DFT results

Nb2PdS4 (C2/m) by PET-MAD-S 1.6 (machine-learned potential) => shear modulus (Hill average) 24.30 GPa, Young's modulus (Hill average) 66.70 GPa, Poisson's ratio (Hill average) 0.373, longitudinal speed of sound in a polycrystal 4.614 km/s, transverse speed of sound in a polycrystal 2.079 km/s, elastic Debye temperature 267.6 K
CaSnS2 (Fd-3m) by PET-OMat-S+D3(BJ) (machine-learned potential) => shear modulus (Hill average) 33.04 GPa, Young's modulus (Hill average) 83.40 GPa, highest zone-centre vibration of the computed cell 240.4 cm⁻¹, energy relative to the P4/mmm order 35.85 meV/atom, Poisson's ratio (Hill average) 0.262, longitudinal speed of sound in a polycrystal 5.118 km/s
Sc5In2N7 (C2/m), C2/m order with 38% unlike pairs by PET-OMAD-S (machine-learned potential) => shear modulus (Hill average) 122.2 GPa, Young's modulus (Hill average) 302.3 GPa, Poisson's ratio (Hill average) 0.237, longitudinal speed of sound in a polycrystal 7.898 km/s, transverse speed of sound in a polycrystal 4.638 km/s, elastic Debye temperature 677.5 K
Mn3Pt12Cu (P4/mmm) by SevenNet-0 (machine-learned potential) => shear modulus (Hill average) 42.14 GPa, Young's modulus (Hill average) 118.8 GPa, elastic constant C11 257.5 GPa, elastic constant C12 199.3 GPa, elastic constant C13 197.5 GPa, elastic constant C33 260.4 GPa
Sn2Cd3SeTe4 (Cm) by PET-MAD-S 1.6 (machine-learned potential) => shear modulus (Hill average) 4.28 GPa, Young's modulus (Hill average) 12.17 GPa, Poisson's ratio (Hill average) 0.423, longitudinal speed of sound in a polycrystal 2.447 km/s, transverse speed of sound in a polycrystal 0.895 km/s, elastic Debye temperature 91.46 K
PbCdSn2Se4 (Cccm) by PET-MAD-S 1.6 (machine-learned potential) => shear modulus (Hill average) 24.43 GPa, Young's modulus (Hill average) 63.30 GPa, highest zone-centre vibration of the computed cell 149.8 cm⁻¹, energy relative to the I4/mmm order 6.798 meV/atom, Poisson's ratio (Hill average) 0.295, longitudinal speed of sound in a polycrystal 3.530 km/s
Ga5P3Se3 (Pmm2) by PET-MAD-S 1.6 (machine-learned potential) => shear modulus (Hill average) 34.76 GPa, Young's modulus (Hill average) 86.15 GPa, Poisson's ratio (Hill average) 0.239, longitudinal speed of sound in a polycrystal 4.705 km/s, transverse speed of sound in a polycrystal 2.755 km/s, elastic Debye temperature 322.8 K
Cd3ZnSe3Te (Pmm2) by MACE-MPA-0 (machine-learned potential) => shear modulus (Hill average) 14.86 GPa, Young's modulus (Hill average) 39.81 GPa, Poisson's ratio (Hill average) 0.339, longitudinal speed of sound in a polycrystal 3.398 km/s, transverse speed of sound in a polycrystal 1.675 km/s, elastic Debye temperature 180.1 K
cadmium aluminate (P-42m) by DFT (PBEsol) => shear modulus (Hill average) 37.53 GPa, Young's modulus (Hill average) 101.0 GPa, elastic constant C11 135.5 GPa, elastic constant C12 110.1 GPa, elastic constant C13 79.76 GPa
Ba4SrPbN2Bi2 (Cmmm) by SevenNet-0 (machine-learned potential) => shear modulus (Hill average) 16.14 GPa, Young's modulus (Hill average) 42.34 GPa, Poisson's ratio (Hill average) 0.312, longitudinal speed of sound in a polycrystal 3.035 km/s, transverse speed of sound in a polycrystal 1.587 km/s, elastic Debye temperature 164.1 K
NbIr8 (I4/mmm) by SevenNet-0 (machine-learned potential) => shear modulus (Hill average) 63.83 GPa, Young's modulus (Hill average) 179.7 GPa, elastic constant C11 429.8 GPa, elastic constant C12 251.2 GPa, elastic constant C13 288.8 GPa, elastic constant C33 388.8 GPa
indium arsenate (P21/c) by SevenNet-l3i5 (machine-learned potential) => shear modulus (Hill average) 89.36 GPa, Young's modulus (Hill average) 226.8 GPa, Poisson's ratio (Hill average) 0.269, longitudinal speed of sound in a polycrystal 6.737 km/s, transverse speed of sound in a polycrystal 3.786 km/s, elastic Debye temperature 559.5 K
Cd6Zn2Se5Te3 (P3m1) by PET-MAD-S 1.6 (machine-learned potential) => shear modulus (Hill average) 15.48 GPa, Young's modulus (Hill average) 41.68 GPa, elastic constant C11 66.54 GPa, elastic constant C12 34.93 GPa, elastic constant C13 30.51 GPa, elastic constant C33 83.29 GPa
Sn3GeO8 (C222) by r2SCAN meta-GGA => shear modulus (Hill average) 61.94 GPa, Young's modulus (Hill average) 165.9 GPa, Poisson's ratio (Hill average) 0.339, longitudinal speed of sound in a polycrystal 6.488 km/s, transverse speed of sound in a polycrystal 3.201 km/s
Ta2CrPd9 (P4/mmm) by SevenNet-l3i5 (machine-learned potential) => shear modulus (Hill average) 58.76 GPa, Young's modulus (Hill average) 157.5 GPa, elastic constant C11 228.0 GPa, elastic constant C12 130.6 GPa, elastic constant C13 133.4 GPa, elastic constant C33 228.2 GPa
CaPt2Al (P4/mmm) by SevenNet-l3i5 (machine-learned potential) => shear modulus (Hill average) 22.43 GPa, Young's modulus (Hill average) 63.36 GPa, elastic constant C11 124.3 GPa, elastic constant C12 120.1 GPa, elastic constant C13 101.3 GPa, elastic constant C33 203.0 GPa
Sr2PdAuIn4 (Amm2) by MACE-MPA-0 (machine-learned potential) => shear modulus (Hill average) 19.45 GPa, Young's modulus (Hill average) 50.74 GPa, Poisson's ratio (Hill average) 0.304, longitudinal speed of sound in a polycrystal 3.028 km/s, transverse speed of sound in a polycrystal 1.607 km/s, elastic Debye temperature 180.8 K
WPt7 (Fm-3m) by r2SCAN meta-GGA => shear modulus (Hill average) 76.65 GPa, Young's modulus (Hill average) 211.2 GPa, elastic constant C11 361.6 GPa, elastic constant C12 250.9 GPa, elastic constant C44 95.35 GPa, Poisson's ratio (Hill average) 0.378
NbRu2Al (Pm-3m) by PET-OMat-S (machine-learned potential) => shear modulus (Hill average) 103.8 GPa, Young's modulus (Hill average) 267.9 GPa, highest zone-centre vibration of the computed cell 354.3 cm⁻¹, energy relative to the Fm-3m order 55.66 meV/atom, Poisson's ratio (Hill average) 0.290, longitudinal speed of sound in a polycrystal 6.256 km/s
AlSc4N5 (I4/m) by PET-MAD-S 1.6 (machine-learned potential) => shear modulus (Hill average) 166.0 GPa, Young's modulus (Hill average) 393.4 GPa, elastic constant C11 420.7 GPa, elastic constant C12 109.4 GPa, elastic constant C13 104.1 GPa, elastic constant C33 400.0 GPa
CoAu2Sn4 (C2/m) by MACE-MPA-0 (machine-learned potential) => shear modulus (Hill average) 24.03 GPa, Young's modulus (Hill average) 65.03 GPa, Poisson's ratio (Hill average) 0.353, longitudinal speed of sound in a polycrystal 3.270 km/s, transverse speed of sound in a polycrystal 1.558 km/s, elastic Debye temperature 185.6 K
Li2Ba2AsBi (Ama2) by PET-OMAD-S (machine-learned potential) => shear modulus (Hill average) 23.59 GPa, Young's modulus (Hill average) 56.58 GPa, highest zone-centre vibration of the computed cell 346.8 cm⁻¹, energy relative to the P-6m2 order -2.855 meV/atom, Poisson's ratio (Hill average) 0.199, longitudinal speed of sound in a polycrystal 3.411 km/s
MgZn3Hg2S6 (P1) by MACE-MPA-0 (machine-learned potential) => shear modulus (Hill average) 22.36 GPa, Young's modulus (Hill average) 59.76 GPa, Poisson's ratio (Hill average) 0.336, longitudinal speed of sound in a polycrystal 4.277 km/s, transverse speed of sound in a polycrystal 2.124 km/s, elastic Debye temperature 250.5 K
RaSrSTe (R3m) by PET-MAD-S 1.6+D3(BJ) (machine-learned potential) => shear modulus (Hill average) 18.65 GPa, Young's modulus (Hill average) 48.52 GPa, elastic constant C11 62.68 GPa, elastic constant C12 25.97 GPa, elastic constant C13 32.75 GPa, elastic constant C33 56.38 GPa
CsRbHg4As2 (Pmm2) by DFT (PBEsol) => shear modulus (Hill average) 5.49 GPa, Young's modulus (Hill average) 15.10 GPa, Poisson's ratio (Hill average) 0.376, longitudinal speed of sound in a polycrystal 1.904 km/s, transverse speed of sound in a polycrystal 0.850 km/s, elastic Debye temperature 89.95 K
RhPdIn2 (P4/mmm), started as P4/mmm (form 1) by PET-OMat-S (machine-learned potential) => shear modulus (Hill average) 30.21 GPa, Young's modulus (Hill average) 83.90 GPa, elastic constant C11 147.5 GPa, elastic constant C12 106.8 GPa, elastic constant C13 120.4 GPa, elastic constant C33 138.5 GPa
NaCuZrSe3 (Cmcm) by SevenNet-0 (machine-learned potential) => shear modulus (Hill average) 11.19 GPa, Young's modulus (Hill average) 30.16 GPa, Poisson's ratio (Hill average) 0.348, longitudinal speed of sound in a polycrystal 3.074 km/s, transverse speed of sound in a polycrystal 1.484 km/s, elastic Debye temperature 175.7 K
VCr (Imma) by PET-OMat-S (machine-learned potential) => shear modulus (Hill average) 55.78 GPa, Young's modulus (Hill average) 153.7 GPa, Poisson's ratio (Hill average) 0.377, longitudinal speed of sound in a polycrystal 6.402 km/s, transverse speed of sound in a polycrystal 2.843 km/s, elastic Debye temperature 412.9 K
ordered Pt3In0.5Al0.5 (P4/mmm) by MACE-MPA-0 (machine-learned potential) => shear modulus (Hill average) 64.98 GPa, Young's modulus (Hill average) 176.3 GPa, elastic constant C11 256.5 GPa, elastic constant C12 179.3 GPa, elastic constant C13 175.3 GPa, elastic constant C33 266.8 GPa
LiYbCu2P2 (P-3m1) by r2SCAN meta-GGA => shear modulus (Hill average) 58.48 GPa, Young's modulus (Hill average) 144.9 GPa, elastic constant C11 216.0 GPa, elastic constant C12 59.90 GPa, elastic constant C13 41.90 GPa, elastic constant C33 137.6 GPa
Ni5PdIn9 (P31m) by PET-OMat-S (machine-learned potential) => shear modulus (Hill average) 42.65 GPa, Young's modulus (Hill average) 110.6 GPa, elastic constant C11 135.8 GPa, elastic constant C12 66.63 GPa, elastic constant C13 57.43 GPa, elastic constant C33 185.0 GPa
EuCo4P3 (P4/mmm), on the lattice of EuCu4P3 by SevenNet-0 (machine-learned potential) => shear modulus (Hill average) 19.57 GPa, Young's modulus (Hill average) 48.20 GPa, elastic constant C11 180.8 GPa, elastic constant C12 27.41 GPa, elastic constant C13 20.67 GPa, elastic constant C33 6.50 GPa